DFT results

When the gas-phase reaction TaCl4(NMe2) → TaCl3(NMe2) + Cl is calculated with PBE0-D3(BJ), the bond dissociation enthalpy, ΔH_298 is 364.1 kJ mol⁻¹ and the reaction entropy at 298 K and 1 bar is 139 J/(mol K).
We ran ωB97M-V//PBE0-D3(BJ) on the gas-phase reaction ZnEt2(OMe2) → ZnEt2 + Me2O (remark: not checked against measurements; a ligand is only loosely held) and found that its bond dissociation enthalpy, ΔH_298 is 28.2 kJ mol⁻¹, its Gibbs free energy of reaction at 298 K and 1 bar is -18 kJ mol⁻¹, its Gibbs free energy of reaction at 500 K and 1 bar is -51 kJ mol⁻¹ and its Gibbs free energy of reaction at 700 K and 1 bar is -84 kJ mol⁻¹.
We ran ωB97M(2)//PBE0-D3(BJ) on the gas-phase reaction PMeCl2 → PCl2 + Me and found that its bond dissociation enthalpy, ΔH_298 is 301.1 kJ mol⁻¹.
We ran ωB97M-V//PBE0-D3(BJ) on the gas-phase reaction Lu(OEt)3 → Lu(OEt)2 + OEt (remark: not checked against measurements) and found that its bond dissociation enthalpy, ΔH_298 is 443.3 kJ mol⁻¹, its Gibbs free energy of reaction at 298 K and 1 bar is 398 kJ mol⁻¹, its Gibbs free energy of reaction at 500 K and 1 bar is 364 kJ mol⁻¹ and its Gibbs free energy of reaction at 700 K and 1 bar is 330 kJ mol⁻¹.
We ran CCSD(T)//PBE0-D3(BJ) on the gas-phase reaction Si2Cl6 → Si(SiCl3)Cl2 + Cl and found that its bond dissociation enthalpy, ΔH_298 is 444.2 kJ mol⁻¹.
We ran ωB97M-V//PBE0-D3(BJ) on the gas-phase reaction PMe2(SH) → PMe2 + SH (remark: not checked against measurements) and found that its bond dissociation enthalpy, ΔH_298 is 297.1 kJ mol⁻¹, its Gibbs free energy of reaction at 298 K and 1 bar is 252 kJ mol⁻¹, its Gibbs free energy of reaction at 500 K and 1 bar is 221 kJ mol⁻¹ and its Gibbs free energy of reaction at 700 K and 1 bar is 190 kJ mol⁻¹.
We ran r²SCAN-D4//PBE0-D3(BJ) on the gas-phase reaction HfCl4(PH3) → HfCl4 + PH3 (remark: not checked against measurements) and found that its bond dissociation enthalpy, ΔH_298 is 38.9 kJ mol⁻¹.
When the gas-phase reaction BMeF2 → BF2 + Me is calculated with r²SCAN-D4//PBE0-D3(BJ) (remark: not checked against measurements), the bond dissociation enthalpy, ΔH_298 is 428.3 kJ mol⁻¹.
We ran r²SCAN-D4//PBE0-D3(BJ) on the gas-phase reaction ReO3(OMe) → ReO3 + OMe (remark: not checked against measurements) and found that its bond dissociation enthalpy, ΔH_298 is 399.3 kJ mol⁻¹.
When the gas-phase reaction Fe(acnac)3 → Fe(acnac)2 + acnac (acnac: 4-methylamino-3-penten-2-onato) is calculated with PBE0-D3(BJ) (remark: not checked against measurements; the functionals disagree widely; a ground state's spin is unsure), the bond dissociation enthalpy, ΔH_298 is 145.5 kJ mol⁻¹ and the reaction entropy at 298 K and 1 bar is 281 J/(mol K).
We ran ωB97M-V//PBE0-D3(BJ) on the gas-phase reaction V(NtBu)H3 → V(NtBu)H2 + H (remark: not checked against measurements) and found that its bond dissociation enthalpy, ΔH_298 is 219.7 kJ mol⁻¹, its Gibbs free energy of reaction at 298 K and 1 bar is 182 kJ mol⁻¹, its Gibbs free energy of reaction at 500 K and 1 bar is 155 kJ mol⁻¹ and its Gibbs free energy of reaction at 700 K and 1 bar is 128 kJ mol⁻¹.
We ran PBE0-D3(BJ) on the gas-phase reaction NbF4(OEt) → NbF4 + OEt (remark: not checked against measurements) and found that its bond dissociation enthalpy, ΔH_298 is 366.0 kJ mol⁻¹ and its reaction entropy at 298 K and 1 bar is 175 J/(mol K).
When the gas-phase reaction TaF5(OH2) → TaF5 + H2O is calculated with CCSD(T)//PBE0-D3(BJ) (remark: not checked against measurements), the bond dissociation enthalpy, ΔH_298 is 89.8 kJ mol⁻¹.
We ran PBE0-D3(BJ) on the gas-phase reaction SiF3(StBu) → SiF3 + StBu (remark: not checked against measurements) and found that its bond dissociation enthalpy, ΔH_298 is 383.5 kJ mol⁻¹ and its reaction entropy at 298 K and 1 bar is 178 J/(mol K).
When the gas-phase reaction MoO2(OH)2 → MoO2(OH) + OH is calculated with ωB97M-V//PBE0-D3(BJ) (remark: not checked against measurements), the bond dissociation enthalpy, ΔH_298 is 443.7 kJ mol⁻¹, the Gibbs free energy of reaction at 298 K and 1 bar is 394 kJ mol⁻¹, the Gibbs free energy of reaction at 500 K and 1 bar is 360 kJ mol⁻¹ and the Gibbs free energy of reaction at 700 K and 1 bar is 327 kJ mol⁻¹.
We ran ωB97M(2)//PBE0-D3(BJ) on the gas-phase reaction TiCp2(NEtMe)2 → TiCp2(NEtMe) + NEtMe (remark: not checked against measurements) and found that its bond dissociation enthalpy, ΔH_298 is 205.8 kJ mol⁻¹.